Ba3 La1 O4 (I4/mmm), (100) surface, 8.0-Å-thick slab by DFT (PBEsol) → surface energy 0.5 J m⁻²
Al2 Cs2 P2 S1 (C2/m), (010) surface, 4.0-Å-thick slab by DFT (PBEsol) → ionization potential (IP) 3.5 eV
Co2 Fe5 Mn1 (Cmm2) by DFT (PBEsol) → formation energy 0.0 eV atom⁻¹
Ga2 Se6 Zn3 (R3), lithium substituting for zinc (Li_Zn), substituted fraction x = 1/9 by hybrid DFT (HSE06) (remark: doubtful: it includes the strain energy of another functional's geometry) → substitution energy E_sub 0.7 eV